First-principles data

## bare CoSi2(111), ending in a Si-Co-Si trilayer, W atom (in Cl2OW; bonded to O and 2 Cl, and to 3 Si and 3 Co of the surface) of reacted WOCl4 (split into Cl2OW (on Co and Si), Cl (on Si) and Cl (on Co and Si)), coverage 0.91 per nm²
r2SCAN+rVV10 results
remark: other products may be lower
W–O bond length: 2.01 Å
shortest W–Cl bond: 2.30 Å
largest bonded W–Cl distance: 2.62 Å
shortest W–Si bond length to the surface: 2.44 Å
maximum bond length r_max(W–Si_surf): 2.49 Å
shortest W–Co bond length to the surface: 2.58 Å